Simulation summary

We ran ωB97M-V without VV10//ωB97X-D3(BJ) on gaseous MgH(OMe) (name: hydrido(methoxo)magnesium) and found that its net dipole moment is 0.14 D.
When gaseous RhCp(CO)(N2) (name: carbonyl(cyclopentadienyl)(dinitrogen)rhodium) is calculated with ωB97X-D3(BJ), the Hirshfeld partial charge on rhodium is 0.21 e, the Hirshfeld charge of the cyclopentadienyl ligand is -0.10 e, the total Hirshfeld charge of the carbon monoxide ligand is -0.10 e and the Hirshfeld charge on the dinitrogen ligand is -0.02 e.
We ran DFT-r2SCAN on the N self-interstitial next to Si on the Al site in AlN (aluminum nitride) (net charge 0 e) (remark: such values missed their lab check) and found that its ΔEB(N 1s) w.r.t. perfect bulk (initial-state approx., 1 atom, 0.8 Å from defect center) is 0.53 eV, its ΔEB(N 1s) w.r.t. perfect bulk (initial-state approx., 1 atom, 1.9 Å from defect center) is 0.18 eV, its ΔEB(N 1s) w.r.t. perfect bulk (initial-state approx., 1 atom, 2.1 Å from defect center) is 0.25 eV, its N 1s ΔBE (initial state, defective minus perfect crystal, 2-atom average at 2.2 Å from the defect center) is 0.81 eV, its N 1s ΔBE (initial state, defective minus perfect crystal, 2-atom average at 3.2 Å from the defect center) is -0.35 eV and its ΔEB(N 1s) w.r.t. perfect bulk (initial-state approx., 1 atom, 4.4 Å from defect center) is -0.33 eV.
We ran ωB97M-V//r²SCAN+rVV10 on SiF4 adsorbed on hydroxylated hexagonal La2O3(0001), with 10.0 OH per nm² (coverage 0.83 per nm², intact) (remark: not checked against measurements; one of several forms of this termination; the surface is metastable, as it has a lower form; a bond of the surface opens) and found that its energy of adsorption, negative when adsorption is favorable is -2.61 eV.
When the gas-phase reaction SiMe3(OMe) + NH3 → SiMe2(NH2)(OMe) + CH4 is calculated with transition-state theory on ωB97M-V//PBE0-D3(BJ) (remark: not checked against measurements; the barrier from the reactants' complex may be much higher), the log10 of the pseudo-first-order rate coefficient (s⁻¹) at 200 °C under 100 Pa of the co-reactant is -19.8, the log10 of the pseudo-first-order rate coefficient (s⁻¹) at 300 °C under 100 Pa of the co-reactant is -15.9 and the log10 of the pseudo-first-order rate coefficient (s⁻¹) at 400 °C under 100 Pa of the co-reactant is -13.2.
We ran HSE06 on r²SCAN geometries on InGaZnO4:Nb (R3m, 11.1% substitution on the In site, [Nb] = 1.4×10²¹ cm⁻³) (crystalline, separate Ga and Zn layers, periodic dopants (q = 0, site sym. m), undoped r2SCAN cell, w/o SOC) (remark: this method missed its lab check; another form is close in energy, and other methods may prefer it) and found that its optical bandgap increase with EF raised rigidly in the undoped host bands to give the same electron count is 1.341 eV, its optical effective mass m*_opt from rigidly filling the undoped host's conduction band with as many electrons is 0.455 m₀ and its ħω_p (unscreened, undoped host in the RBA, equal electron density) is 2.03 eV.
When an In atom (bonded to 4 O at 2.02 to 2.08 Å) in amorphous InGaZnO4 generated with a cooling rate of 270 K/ps (defect-free, melt-quenched sample 7) is calculated with LAK on r²SCAN geometries (remark: such values missed their lab check, which had only other elements; a learned potential made the glass), the ¹¹⁵In C_Q is 211 MHz.
We ran DFT-r2SCAN on an O atom (bonded to 4 In; 3.16 Å from the defect) at an O vacancy holding one H (charge +1; as H on metal; the missing O was bonded to 2 In and 1 Ga; nearest metals Ga at 1.8 Å, In at 2.6 Å, In at 2.6 Å, Ga at 2.9 Å and In at 3.6 Å) in indium gallium oxide (amorphous, 3 In per 1 Ga) (remark: such values missed their lab check; a learned potential made the glass) and found that its C_Q(¹⁷O) is -3.91 MHz and its ηQ is 0.51.
When the gas-phase ion-pair formation e⁻ + SiBr(OMe) → Si(OMe)⁺ + Br⁻ + e⁻ is calculated with r²SCAN-D4//ωB97X-D3(BJ) (remark: not checked against measurements), the 0 K thermochemical threshold energy is 7.02 eV.
When [WO2(C2H3O2)(OH)2(H2O)]⁻ in aqueous solution (octahedral, singlet, ligand bound by 1 carboxyl O; ligand, in any protonation state: acetate) is calculated with B3LYP-D4/C-PCM with 12 explicit outer waters, the mean W–O_carboxyl distance is 2.212 Å, the average W=O bond length is 1.748 Å, the average W–O(hydroxide) bond length is 1.950 Å, the ⟨r(W–OH2)⟩ is 2.326 Å, the number of H-bonds donated to outer-shell waters is 3 and the total number of HBs accepted from the outer solvating waters is 7.
We ran r²SCAN+rVV10 on ZnEt2 adsorbed on bare bixbyite In2O3(111) (molecular adsorbate, areal density 0.56 nm⁻²) (remark: not checked against measurements; at best metastable, as a reacted form is lower in r2SCAN+rVV10) and found that its energy of adsorption, negative when adsorption is favorable is -1.46 eV.
When a bilayer of α-In2Se3-type Ga2Se3 (fourfold side up) on α-In2Se3-type Ga2Se3 (fourfold side down) in AbBcA CaBbC stacking (bottom-up stacking notation, uppercase anions) is calculated with HSE06 on r²SCAN+rVV10 geometries (remark: not checked against measurements), the calculated band gap is 1.71 eV.
We ran DFT-r2SCAN on an interstitial H atom in Pd (palladium) in Fm-3m, #225 (a further low-energy defect structure, 6 Pd adjacent to the H atom, which lies 1.96 Å from the closest ideal Pd site) (remark: run without spin, though r2SCAN would give the crystal moments) and found that its shortest hydrogen-palladium distance is 1.98 Å.
We ran DFT-r2SCAN on an O atom (bonded to 3 In at 2.06 to 2.08 Å) in amorphous indium gallium zinc oxide with an atomic ratio of In:Ga:Zn = 3:1:1 (defect-free, melt-quenched sample 4) (remark: such values missed their lab check; a learned potential made the glass) and found that its C_Q(¹⁷O) is 5.33 MHz and its ηQ is 0.52.
When the gas-phase reaction Mo(cyclo[CH2CHCHCHCHCHCH])(CO)2 + SiH(OSiH3)3 → MoH(cyclo[CH2CHCHCHCHCHCH])(Si(OSiH3)3)(CO)2 (second reactant: a molecular model of a hydride; surface modeled: silica) is calculated with PBE0-D3(BJ)//ωB97X-D3(BJ) (remark: not checked against measurements; the bond is only partly broken in the product), the ΔH_rxn at 298 K is -129.7 kJ mol⁻¹.
When AlH3Cl adsorbed on the Al-terminated (110) surface of γ-TiAl is calculated with rev-vdW-DF2 (remark: this method missed its lab check; a bond is so stretched that an adsorbate may be little more than its pieces), the formation energy (reference species: Al(s), HCl(g), H2(g)) is -2.56 eV.
When the decomposition of adsorbed Mo(N(CH3)2)(NH3) to adsorbed Mo(NH3) and N(CH3)2 on the (001) surface of β-Mo2N terminated by molybdenum and nitrogen is calculated with r²SCAN+rVV10//rev-vdW-DF2 (remark: this method puts whole depositions too far uphill), the reaction energy at infinite separation of the adsorbed species is 0.53 eV.
When gaseous RuMeF3 (name: trifluoro(methyl)ruthenium) is calculated with ωB97X-D3(BJ) (remark: a ground state's spin is unsure), the largest F–Ru–F bond angle is 161 °.
When substitutional Zr on the Hf site in freestanding 1T-HfS2 monolayer is calculated with DFT-HSE06 (remark: not checked against measurements), the formation energy when neutral (from hcp Zr and hcp Hf) is 0.03 eV.
We ran ωB97M-V/SMD//B3LYP-D4 on the aqueous cleavage of the Si-C bond of SiF3-CH3 (a cluster model of a low-k organosilicate) by water (4 further explicit waters, in pure water, associative path) (remark: this method missed its lab check; the change with temperature is unreliable) and found that its Gibbs energy of activation at 80 °C taken as the largest increase from the reactants or any preceding minimum is 162.8 kJ mol⁻¹, its log10 of the per-bond transition state theory rate in s⁻¹ at 80 °C in pure H2O is -11.2, its Gibbs energy of activation at 160 °C taken as the largest increase from the reactants or any preceding minimum is 178.5 kJ mol⁻¹ and its log10 of the per-bond transition state theory rate in s⁻¹ at 160 °C in pure H2O is -8.6.
We ran DFT-r2SCAN on an extra In atom in borosilicate glass with four B to 15 Si (charge +1, mean over cells' lowest sites) (remark: this method missed its lab check; the glass is a bond-switching model) and found that its nearest-neighbour distance from In is 2.70 Å.
We ran RPBE//PBE0-D3(BJ) on the gas-phase reaction Zn(C2H5)(dmap) → Zn(C2H5) + dmap (dmap: 1-dimethylamino-2-propoxide) (remark: not checked against measurements) and found that its enthalpy of reaction at 298 K is 292.7 kJ mol⁻¹.
When the reaction Ta(CH3O)5(g) + 4 [AlCl3]2(g) + 7 H2(g) → Al3Ta(s) + 5 Al(CH3O)Cl2(g) + 14 HCl(g) is calculated with ωB97M(2) with measured sublimation enthalpies and rev-vdW-DF2's formation energy of the solid (remark: the same calculation in ωB97M-V missed its lab check), the 298 K reaction enthalpy is 18.17 eV.
When H at the Σ7 (321)[-111] symmetric tilt grain boundary in bcc Mo (interstitial, 2.69 solute atoms per nm²) is calculated with PBEsol + Landauer transport (remark: the same calculation in r2SCAN missed its lab check on pure metals' clean boundaries; may not be converged), the additional specific resistance due to the solute is 0.006 fΩ m², the resistance–area product (RA) is 0.744 fΩ m², the mean reflection coefficient for electrons is 47.8 % and the ballistic Landauer conductance per unit area is 0.6428 ×10¹⁵ S/m².